Simulation summary

Formula & Space group & Case & Functional & Remark & Result \\
\hline
pristine (110) facet of Cu & - & ordered monolayer of the carboxylic acid C5H10O2 (R-COOH → RCOO* + ½ H2, R = butyl), areal density 4.46 nm⁻², 2-molecule supercell & rev-vdW-DF2 & not checked against measurements & work function of the surface without the monolayer 4.72 eV \\
Mo & Im$\bar{3}$m & random distribution of F on the Mo sublattice, 6.0 for every 100 atomic sites of the perfect crystal & LDA on PBEsol geometries & many defects may have changed form on relaxing & Fermi-level DOS per atom 0.63 states/(eV atom) \\
the reaction Ru(dmpd)2* → Ru(CH3C(CH2)CHC(CH2)CH2)(dmpd)* + H* on Ru(10-15) precovered with 5.9 O per nm² & - & 1.69 nm² cell, dmpd: 2,4-dimethylpentadienyl & r²SCAN+rVV10//rev-vdW-DF2 & the same calculation in rev-vdW-DF2 missed its lab check on clean surfaces' barriers; the layer rearranges into a higher form than its reference, and a lower one may exist; the search may have missed a lower arrangement of the layer & forward barrier E$_{a}$,fwd, referenced to the adsorbed reactant 0.55 eV; transition-state level on the energy profile, with the gas-phase reactant as zero -2.83 eV \\
a-GaZnO (Ga:Zn = 1:2) & - & Zn atom (bonded to 4 O; 3.99 Å from the defect) at an O vacancy (charge +2; the missing O was bonded to 1 Ga and 2 Zn; nearest metals Zn at 1.9 Å, Ga at 2.2 Å, Zn at 2.6 Å, Ga at 3.2 Å and Ga at 3.9 Å) & LAK on r²SCAN geometries & such values missed their lab check; a learned potential made the glass; includes a lasting rearrangement of the glass & nuclear quadrupole coupling constant C_Q of ⁶⁷Zn 20.5 MHz \\